Rb₂NbSeBrCl₄ (space group I4mm)
functional: PET-MAD-S 1.6 (machine-learned potential)
elastic constant C44: 8.67 GPa
Γ-point frequency of the computational cell's topmost phonon branch: 346.4 cm⁻¹
E_mix (ref. Rb₂NbSeCl₅ and Rb₂NbSeBr₅, both I4mm): -5.700 meV/atom
Hill-averaged Poisson ratio: 0.297
longitudinal wave velocity of the polycrystalline aggregate: 2.619 km/s
isotropic aggregate V_S: 1.407 km/s

Al4PAs2Sb (space group I-4)
functional: GFN1-xTB (tight binding)
elastic constant C44: 36.62 GPa
Γ-point frequency of the computational cell's topmost phonon branch: 400.4 cm⁻¹
Hill-averaged Poisson ratio: 0.325
H_V (empirical estimate): 4.187 GPa
longitudinal wave velocity of the polycrystalline aggregate: 5.294 km/s
isotropic aggregate V_S: 2.696 km/s

Cu₆ZnGe (space group P6̄m2)
functional: SevenNet-0 (machine-learned potential)
elastic constant C44: 19.54 GPa
Hill-averaged Poisson ratio: 0.409
longitudinal wave velocity of the polycrystalline aggregate: 4.128 km/s
isotropic aggregate V_S: 1.619 km/s
Θ_D (elastic): 235.3 K

Ti₄Ga₃ (space group P6/mmm)
functional: SevenNet-0 (machine-learned potential)
elastic constant C44: 43.98 GPa
Hill-averaged Poisson ratio: 0.333
longitudinal wave velocity of the polycrystalline aggregate: 5.562 km/s
isotropic aggregate V_S: 2.782 km/s
Θ_D (elastic): 365.2 K

Sc₂AuAg (space group P4/mmm)
functional: MACE-MPA-0 (machine-learned potential)
elastic constant C44: 45.90 GPa
Hill-averaged Poisson ratio: 0.297
longitudinal wave velocity of the polycrystalline aggregate: 3.944 km/s
isotropic aggregate V_S: 2.119 km/s
Θ_D (elastic): 259.0 K

BaAg₃Ge (space group I4mm)
functional: PET-OMAD-S (machine-learned potential)
elastic constant C44: 19.49 GPa
Hill-averaged Poisson ratio: 0.374
longitudinal wave velocity of the polycrystalline aggregate: 3.278 km/s
isotropic aggregate V_S: 1.472 km/s
Θ_D (elastic): 173.9 K

Al5N2PAs2 (space group R3m)
functional: DFT (PBEsol)
elastic constant C44: 35.90 GPa
Hill-averaged Poisson ratio: 0.323
H_V (empirical estimate): 5.660 GPa
longitudinal wave velocity of the polycrystalline aggregate: 6.519 km/s
isotropic aggregate V_S: 3.333 km/s
Θ_D (elastic): 433.1 K

Li₂RbPSe₄ (space group I4̄2m)
functional: PET-OMat-S (machine-learned potential)
elastic constant C44: 11.03 GPa
Γ-point frequency of the computational cell's topmost phonon branch: 405.9 cm⁻¹
Hill-averaged Poisson ratio: 0.282
longitudinal wave velocity of the polycrystalline aggregate: 3.321 km/s
isotropic aggregate V_S: 1.829 km/s
Θ_D (elastic): 203.1 K

YAgO (space group P4/nmm)
functional: SevenNet-l3i5 (machine-learned potential)
elastic constant C44: 11.72 GPa
Hill-averaged Poisson ratio: 0.399
longitudinal wave velocity of the polycrystalline aggregate: 4.174 km/s
isotropic aggregate V_S: 1.710 km/s
Θ_D (elastic): 214.9 K

ZrNiCuAl (space group P6̄m2)
functional: EAM (force field)
elastic constant C44: 29.29 GPa
Hill-averaged Poisson ratio: 0.392
longitudinal wave velocity of the polycrystalline aggregate: 4.650 km/s
isotropic aggregate V_S: 1.962 km/s
Θ_D (elastic): 264.9 K

PoAlGaSe₄ (space group I4̄)
functional: PET-MAD-S 1.6 (machine-learned potential)
elastic constant C44: 18.78 GPa
Hill-averaged Poisson ratio: 0.160
longitudinal wave velocity of the polycrystalline aggregate: 3.003 km/s
isotropic aggregate V_S: 1.911 km/s
Θ_D (elastic): 207.2 K

TiMoVCrC₂ (space group P4mm)
functional: MACE-MPA-0 (machine-learned potential)
elastic constant C44: 128.8 GPa
Hill-averaged Poisson ratio: 0.264
longitudinal wave velocity of the polycrystalline aggregate: 8.258 km/s
isotropic aggregate V_S: 4.676 km/s
Θ_D (elastic): 692.4 K

RbNa4CuO2Se (space group P4/mmm)
functional: MACE-MPA-0 (machine-learned potential)
elastic constant C44: 9.76 GPa
Hill-averaged Poisson ratio: 0.293
longitudinal wave velocity of the polycrystalline aggregate: 4.567 km/s
isotropic aggregate V_S: 2.471 km/s
Θ_D (elastic): 289.2 K

BaAg₂Sn₃ (space group P6/mmm)
functional: PET-OMat-S (machine-learned potential)
elastic constant C44: 13.33 GPa
Hill-averaged Poisson ratio: 0.311
longitudinal wave velocity of the polycrystalline aggregate: 3.203 km/s
isotropic aggregate V_S: 1.677 km/s
Θ_D (elastic): 184.4 K

Mg₂PtAg (space group Fm3̄m)
functional: r2SCAN meta-GGA
elastic constant C44: 65.19 GPa
Hill-averaged Poisson ratio: 0.338
longitudinal wave velocity of the polycrystalline aggregate: 4.120 km/s
isotropic aggregate V_S: 2.037 km/s
Θ_D (elastic): 267.2 K

ZrPd₅As (space group P4/mmm)
functional: PET-OMat-S (machine-learned potential)
elastic constant C44: 53.96 GPa
Hill-averaged Poisson ratio: 0.353
longitudinal wave velocity of the polycrystalline aggregate: 4.581 km/s
isotropic aggregate V_S: 2.185 km/s
Θ_D (elastic): 286.2 K